Simulation summary

When hexagonal WC in P-6m2 (WC structure, (0001) biaxial tension, equal in-plane strains, zero out-of-plane normal stress) is calculated with r²SCAN, the lowest Christoffel eigenvalue ρv² over all propagation directions (10% biaxial strain) is 133.6 GPa and the lowest Christoffel eigenvalue ρv² over all propagation directions (14% biaxial strain) is 73.2 GPa.
When cubic Al3Sc in Pm-3m (L12 phase, uniaxially strained perpendicular to the (100) planes, in-plane lattice constrained) is calculated with r²SCAN (remark: past the first instability in r2SCAN), the ρv² of the slowest elastic wave at 15% elongation is -1.9 GPa and the ρv² of the slowest elastic wave at 24% elongation is 5.1 GPa.
When trigonal SnS2 in P-3m1 (1T, tension along [2-1-10], other stresses relaxed) is calculated with r2SCAN+rVV10, the ρv² of the slowest elastic wave at 15% elongation is 8.0 GPa.
We ran r²SCAN on tetragonal TaAl3 in I4/mmm (TiAl3-type (D022) structure, pulled in tension along [100] under a constant hydrostatic pressure of 8 GPa, other stresses allowed to relax, with stress and strain zeroed at the pressurized state) (remark: past the first instability in r2SCAN) and found that its ρv² of the slowest elastic wave at 13.8% elongation is 20.4 GPa.
We ran r²SCAN on tetragonal Pt2Si in I4/mmm (under uniaxial tension along [001], all other stress components relaxed) (remark: past the first instability in r2SCAN) and found that its ρv² of the slowest elastic wave at 17.5% elongation is 2.7 GPa, its ρv² of the slowest elastic wave at 20% elongation is -8.2 GPa and its ρv² of the slowest elastic wave at 32.5% elongation is -21.1 GPa.
We ran PBEsol on cubic Fe in Im-3m (pure shear stress on the (110) plane in the [001] direction) (remark: past the first instability in PBEsol) and found that its minimum acoustic wave modulus ρv_min² (24.5% shear strain) is -9.5 GPa.
We ran r²SCAN on cubic LiF in Fm-3m (pure shear stress on the (111) plane in the [11-2] direction) (remark: past the first instability in r2SCAN) and found that its minimum acoustic wave modulus ρv_min² (21% shear strain) is 12.7 GPa and its minimum acoustic wave modulus ρv_min² (35% shear strain) is -5.7 GPa.
We ran r²SCAN on cubic ZrN in Fm-3m (stretched along [111] with all other stress components relaxed to a constant 2 GPa hydrostatic tension, stress and strain in excess of their hydrostatic values) (remark: past the first instability in r2SCAN) and found that its ρv² of the slowest elastic wave at 20% elongation is 8.1 GPa, its ρv² of the slowest elastic wave at 22.5% elongation is -16.6 GPa, its ρv² of the slowest elastic wave at 25% elongation is -40.3 GPa and its ρv² of the slowest elastic wave at 37.5% elongation is -126.7 GPa.
When cubic MgAl2O4 in Fd-3m (spinel structure, tensile strain along [110], other stress components free to relax) is calculated with r²SCAN, the ρv² of the slowest elastic wave at 10% elongation is 32.3 GPa and the ρv² of the slowest elastic wave at 15% elongation is 10.2 GPa.
When cubic RhAl in Pm-3m (pure shear stress on the (110) plane in the [001] direction) is calculated with r²SCAN (remark: past the first instability in r2SCAN), the minimum acoustic wave modulus ρv_min² (21% shear strain) is 21.4 GPa and the minimum acoustic wave modulus ρv_min² (24.5% shear strain) is 2.1 GPa.
We ran r²SCAN on cubic RuSi in Pm-3m ((110)[001] shear with a fixed superimposed hydrostatic pressure of 4 GPa, other stresses relaxed to their hydrostatic values, stress and strain in excess of the hydrostatic preload) and found that its minimum acoustic wave modulus ρv_min² (7% shear strain) is 88.3 GPa and its minimum acoustic wave modulus ρv_min² (10.5% shear strain) is 79.9 GPa.
We ran PBEsol on hexagonal Co in P63/mmc (pure shear stress on the (10-10) plane in the [0001] direction) and found that its minimum acoustic wave modulus ρv_min² (8.8% shear strain) is 34.5 GPa.
We ran r²SCAN on cubic Nb in Im-3m (under uniaxial tension along [111], all other stress components relaxed) and found that its ρv² of the slowest elastic wave at 20% elongation is 26.5 GPa and its ρv² of the slowest elastic wave at 27.5% elongation is 5.2 GPa.